Computed values

compound  symmetry  system  method  remark  result
NiAs-type TiS  -  B replacing S (B_S), 1/18 substitution  HISS  -  DOS within ~0.4 eV of E_F 0.316 states/eV per atom
HfTe3  P2_1/m, No. 11  Sn replacing Hf (Sn_Hf), doped with 8.33% tin  HSEsol  -  DOS within ~0.4 eV of E_F 0.299 states/eV per atom
Pt5Se8Te2  P3m1, No. 156  neutral antisite Pt on the Te sublattice (Pt_Te) (site 1 of 2), 45-atom supercell  HSE06+D3(BJ)  -  DOS within ~0.4 eV of E_F 0.160 states/eV per atom
Co3CuAl3  R3m, No. 160  Hg replacing Al (Hg_Al) (next to 6 Al and 6 Co), doped with 16.7% mercury  optPBE-vdW  -  DOS within ~0.4 eV of E_F 0.793 states/eV per atom; max. atomic spin moment m_s 1.660 μB
Au4In7Bi  P-43m, No. 215  Cd replacing In (Cd_In) (site 1 of 3), 1/14 substitution  GGA-PBEsol  -  DOS within ~0.4 eV of E_F 0.341 states/eV per atom
keithconnite (Pd20Te7)  -  -  GGA-PBEsol  -  DOS within ~0.4 eV of E_F 0.437 states/eV per atom
Y2Ir2O7  Fd-3m, No. 227  -  r2SCAN-L  -  DOS within ~0.4 eV of E_F 0.460 states/eV per atom
beta-W  -  substitutional La atom (La_W) (12-fold site), doped with 3.12% lanthanum  r²SCAN  -  DOS within ~0.4 eV of E_F 0.519 states/eV per atom
L12 Pt3Ag  Pm-3m, No. 221  Li replacing Pt (Li_Pt), 1/24 substitution  rev-vdW-DF2  -  DOS within ~0.4 eV of E_F 0.894 states/eV per atom
Ta2NbW3C6  Cm, No. 8  Hf replacing W (Hf_W) (site 2 of 3), 1/6 substitution  MS-PBEl  -  DOS within ~0.4 eV of E_F 0.530 states/eV per atom
TaZnAl2  P4/mmm, No. 123  Mo replacing Ta (Mo_Ta), 1/8 substitution  r²SCAN  -  DOS within ~0.4 eV of E_F 0.415 states/eV per atom
Sc6MnGa5  Immm, No. 71  Zr replacing Sc (Zr_Sc) (next to 6 Ga, 2 Mn and 6 Sc), 1/12 substitution  SG4  -  DOS within ~0.4 eV of E_F 0.416 states/eV per atom
Zr2AuAg  P4mm, No. 99  -  HISS  -  DOS within ~0.4 eV of E_F 0.414 states/eV per atom
CrNiN2  I-42d, No. 122  neutral N monovacancy (V_N), 32-atom supercell  GGA-PBEsol  doubtful  DOS within ~0.4 eV of E_F 0.617 states/eV per atom; DOS spin polarization near E_F 20.00 %; total spin magnetic moment of the cell 2.106 μB; max. atomic spin moment m_s 0.979 μB
MgPt4PdSb  P4/mmm  neutral Mg vacancy, 28-atom cell  HSE  -  DOS within ~0.4 eV of E_F 0.376 states/eV per atom
Sr2Zn4AlSn3  C222  Ga substituting for Zn (site 2 of 3), 1 in 12  r2SCAN+rVV10  -  DOS within ~0.4 eV of E_F 0.218 states/eV per atom